Simulation summary

crystal	space group	system	theory	remark	result
Sn$_{2}$AuPdSr	P4/nmm	(100) slab, 7.0 Å slab	HSE	-	mean density of states in a window of roughly ±0.2 eV centred on E$_{F}$ 0.381 states/eV per atom
manganese disulfide	R$\bar{3}$m	freestanding sheet, 2-layer	DFT-LDA	-	mean density of states in a window of roughly ±0.2 eV centred on E$_{F}$ 0.528 states/eV per atom; degree of spin polarisation around E$_{F}$ -21.32 %; highest spin moment of any atom 2.331 μ_B; magnetocrystalline anisotropy K per atom (K > 0 for an easy axis) -0.075 meV/atom; MCA energy per film area (positive: easy axis, negative: easy plane) -0.843 mJ/m²; orbital contribution to the magnetic moment of the most magnetic element 0.001 μ_B
TaPt2S2Se4	Cm	-	HISS	-	mean density of states in a window of roughly ±0.2 eV centred on E$_{F}$ 0.340 states/eV per atom
Al$_{2}$GaNiPd$_{2}$Hf$_{3}$	Amm2	-	mBEEF	-	mean density of states in a window of roughly ±0.2 eV centred on E$_{F}$ 0.320 states/eV per atom
SnCuBa	P4/nmm	(100) slab, 11.7 Å slab	GGA-PBEsol	doubtful	mean density of states in a window of roughly ±0.2 eV centred on E$_{F}$ 0.558 states/eV per atom
SbAs$_{2}$Se$_{6}$	C2/c	(110) slab, 15.8 Å slab	optB86b-vdW	doubtful	mean density of states in a window of roughly ±0.2 eV centred on E$_{F}$ 0.241 states/eV per atom
Cu$_{2}$Ti	-	(10$\bar{1}$0) thin film, ≈7 Å thick, Cu → Ir substitution at the outermost Cu sites	GGA-PBEsol	-	mean density of states in a window of roughly ±0.2 eV centred on E$_{F}$ 0.913 states/eV per atom
BaSc4Al5	P4/mmm	-	GGA-PBEsol	-	mean density of states in a window of roughly ±0.2 eV centred on E$_{F}$ 0.545 states/eV per atom; shear modulus (VRH average) 26.28 GPa; Young's modulus (Voigt–Reuss–Hill average) 69.28 GPa; C$_{11}$ 65.51 GPa; C$_{12}$ 61.95 GPa; C$_{13}$ 57.28 GPa
W$_{2}$NbS$_{3}$Te$_{3}$	Cm	freestanding sheet, 1L	rev-vdW-DF2	-	mean density of states in a window of roughly ±0.2 eV centred on E$_{F}$ 0.432 states/eV per atom
Zr$_{2}$N	P$\bar{3}$m1	(10$\bar{1}$0) slab, 14.1 Å slab	r²SCAN	-	mean density of states in a window of roughly ±0.2 eV centred on E$_{F}$ 0.966 states/eV per atom
HfGe	-	(001) film, about 10 Å thick	HSE	-	mean density of states in a window of roughly ±0.2 eV centred on E$_{F}$ 0.219 states/eV per atom
Mg3YSc3	-	(0001) film, about 13 Å thick (on the ordered crystal's own axes)	r²SCAN	-	mean density of states in a window of roughly ±0.2 eV centred on E$_{F}$ 1.511 states/eV per atom
GaInAuCa	C2/m	(100) slab, 15.6 Å slab	r²SCAN	-	mean density of states in a window of roughly ±0.2 eV centred on E$_{F}$ 0.329 states/eV per atom
La2Pt6Zn	-	(0001) film, about 12 Å thick (on the ordered crystal's own axes), with Ir for the outermost Pt	vdW-DF-cx	-	mean density of states in a window of roughly ±0.2 eV centred on E$_{F}$ 1.009 states/eV per atom
PdBa$_{2}$O$_{3}$	Immm	-	GGA-PBEsol	-	mean density of states in a window of roughly ±0.2 eV centred on E$_{F}$ 0.156 states/eV per atom
Ir2PdSn4	R-3m	-	MS-PBEl	-	mean density of states in a window of roughly ±0.2 eV centred on E$_{F}$ 0.417 states/eV per atom